Simulation summary

| Crystal | Functional | Remark | Thermochemical threshold E<sub>th</sub>(0 K) [eV] |
|---|---|---|---|
| appearance of Cl⁺ from gaseous AlOCl under electron impact (co-products: AlO + 2 e⁻) | B2GP-PLYP-D3(BJ)//ωB97X-D3(BJ) | not checked against measurements | 17.39 |
| gas-phase dissociative electron attachment e⁻ + Si(OEt)2 → Si(OEt)⁻ + OEt | B2GP-PLYP-D3(BJ)//ωB97X-D3(BJ) | not checked against measurements; a structure keeps a stray imaginary mode | 4.38 |
| electron-impact dissociative attachment of MoO<sub>2</sub>F gas forming MoOF and O⁻ | PBE0-D3(BJ)//ωB97X-D3(BJ) | not checked against measurements | 4.68 |
| gas-phase dissociative electron attachment e⁻ + InH3(OMe2) → InH2(OMe2) + H⁻ | B2GP-PLYP-D3(BJ)//ωB97X-D3(BJ) | not checked against measurements | 2.55 |
| ionizing electron–IrH(CO)<sub>3</sub> collision in the gas phase that yields the IrH(CO)<sub>2</sub> cation, a neutral CO fragment and 2 free electrons | B2GP-PLYP-D3(BJ)//ωB97X-D3(BJ) | not checked against measurements | 10.38 |
| the gas-phase dissociative ionization e⁻ + AuCl(PF3) → Au(PF3)⁺ + Cl + 2 e⁻ | ωB97M-V//ωB97X-D3(BJ) | not checked against measurements | 11.65 |
| gas-phase dissociative ionization e⁻ + Hf(NEt2)3 → Hf(NEt2)2 + NEt2⁺ (rearranged) + 2 e⁻ | r2SCAN-D4//ωB97X-D3(BJ) | not checked against measurements | 9.38 |
| gas-phase dissociative electron attachment e⁻ + ZnMe(OEt) → Zn(OEt)⁻ + CH3 | r2SCAN-D4//ωB97X-D3(BJ) | not checked against measurements | 1.39 |
| the gas-phase dissociative ionization e⁻ + Ni(CO)2(OH2) → Ni(CO)2 + H2O⁺ + 2 e⁻ | ωB97M-V//ωB97X-D3(BJ) | not checked against measurements | 12.97 |
| gas-phase dissociative electron attachment e⁻ + TaF5(NHMe2) → TaF4(NHMe2) + F⁻ | PBE0-D3(BJ)//ωB97X-D3(BJ) | not checked against measurements | 2.94 |
| gas-phase dissociative electron attachment e⁻ + TeCl(SMe) → TeCl + SMe⁻ | ωB97M-V//ωB97X-D3(BJ) | not checked against measurements | 0.36 |
| gas-phase dipolar dissociation e⁻ + Ag(C<sub>2</sub>H<sub>4</sub>) → C<sub>2</sub>H<sub>4</sub>⁺ + Ag⁻ + e⁻ | r2SCAN-D4//ωB97X-D3(BJ) | not checked against measurements | 9.13 |
| formation of the InI⁺/Br⁻ ion pair in electron collisions with free InBrI molecules | ωB97M-V//ωB97X-D3(BJ) | not checked against measurements | 7.01 |
| gas-phase ion-pair formation e⁻ + Ta(OMe) → Ta⁺ + OCH3⁻ + e⁻ | ωB97M-V//ωB97X-D3(BJ) | not checked against measurements; an atom's spin-orbit lowering may be too small | 10.47 |
| production of NH<sub>2</sub>⁻ plus SiF by dissociative attachment of a free electron to vapor-phase SiF(NH<sub>2</sub>) | ωB97M-V//ωB97X-D3(BJ) | not checked against measurements | 4.02 |
| gas-phase ion-pair formation e⁻ + GaH3(NMe3) → GaH3⁻ + NMe3⁺ + e⁻ | CCSD(T)//ωB97X-D3(BJ) | not checked against measurements | 8.68 |